We ran DFT-LDA on La₄In₅S₁₃ [Pbam] and found that its density of states within about 0.4 eV of the Fermi level is 0.154 states/eV per atom.

When HfWSi2C4 [P3m1] (P3m1 order with 30% unlike pairs) is calculated with HSE06 hybrid DFT, the density of states within about 0.4 eV of the Fermi level is 0.221 states/eV per atom.

We ran r²SCAN+rVV10 on Y2Cu4Bi5 [I4/mmm] and found that its density of states within about 0.4 eV of the Fermi level is 0.313 states/eV per atom.

When HgSnBi₂ [Fm3̄m] is calculated with HISS, the density of states within about 0.4 eV of the Fermi level is 0.489 states/eV per atom.

When Si4CSn2Ge [P1] (Cm order with 67% unlike pairs) is calculated with r2SCAN meta-GGA, the density of states within about 0.4 eV of the Fermi level is 0.167 states/eV per atom and the energy relative to the Cm order with 100% unlike pairs is -0.945 meV/atom.

We ran r²SCAN+SOC on PdGe₂ [Cmce] and found that its density of states within about 0.4 eV of the Fermi level is 0.335 states/eV per atom.

When Al₃Sb₂As [Cmcm] (+2.4% uniaxial deformation along [001], cell otherwise fixed) is calculated with mBEEF, the density of states within about 0.4 eV of the Fermi level is 0.340 states/eV per atom.

When CrGa [Pm3̄m] (-0.8% uniaxial deformation along [111]) is calculated with DFT (PBEsol), the density of states within about 0.4 eV of the Fermi level is 0.937 states/eV per atom, the largest spin moment on one atom is 2.584 μB, the energy relative to the unstrained cell is 0.598 meV/atom and the uniaxial stress, positive in tension is -1.577 GPa.

We ran r²SCAN-L on NbMoS4 [P-3m1] (on the lattice of NbMoSe4) and found that its density of states within about 0.4 eV of the Fermi level is 0.399 states/eV per atom.

When Mg₂Ge₃ZnS₆ [P2/m] (under 9 GPa pressure) is calculated with r²SCAN+rVV10, the density of states within about 0.4 eV of the Fermi level is 0.051 states/eV per atom.

When TiCoSi [Pnma] (+1% uniaxial deformation along [100]) is calculated with LAK, the density of states within about 0.4 eV of the Fermi level is 0.674 states/eV per atom.

When NbMoCo [Cm] (I4mm order) is calculated with vdW-DF3-opt1, the density of states within about 0.4 eV of the Fermi level is 0.956 states/eV per atom.

When alpha-titanium aluminium carbide 312 (-2% (112̄0) biaxial strain) is calculated with r2SCAN meta-GGA, the density of states within about 0.4 eV of the Fermi level is 0.288 states/eV per atom, the energy relative to the unstrained cell is 12.78 meV/atom and the mean in-plane stress, positive in tension is -8.340 GPa.

When La₂BiTe [Cmme] is calculated with r2SCAN meta-GGA, the density of states within about 0.4 eV of the Fermi level is 0.520 states/eV per atom.

When Ti₆CrCo₅ [Cmmm] is calculated with r2SCAN meta-GGA, the density of states within about 0.4 eV of the Fermi level is 0.596 states/eV per atom, the spin polarisation near the Fermi level is 46.72 %, the shear modulus (Hill average) is 85.63 GPa, the Young's modulus (Hill average) is 218.2 GPa, the largest spin moment on one atom is 1.270 μB and the Poisson's ratio (Hill average) is 0.274.

We ran r2SCAN meta-GGA on MnCoPd2Ge8 [I4mm] (remark: not the ground state) and found that its density of states within about 0.4 eV of the Fermi level is 0.487 states/eV per atom, its spin polarisation near the Fermi level is -10.76 % and its largest spin moment on one atom is 3.283 μB.